{"formula": "monoclinic HfO2", "sg": "P21/c", "case": "N on O's site next to interstitial Cu, charge +1, spin 1/2, on the O site with 3 Hf at a mean 2.08 Å, about C1 symmetry, nucleus: Hf with 6 O at 2.05 to 2.25 Å, 1 N at 2.10 Å and 1 Cu at 2.52 Å, 2.52 Å from the atom with the most spin", "xc": "DFT-HSE06", "net spin on the atom (in its Voronoi cell) [electrons]": 0.000, "net d spin on the atom (in its PAW sphere) [electrons]": 0.001}